{"formula": "Y4HfZrSi2O14", "sg": "Cm", "xc": "GGA-PBE", "remark": "doubtful: it includes the strain energy of another functional's geometry", "energy of mixing from Y2HfSiO7 and Y2ZrSiO7 in the Cm structure [meV/atom]": 0.235}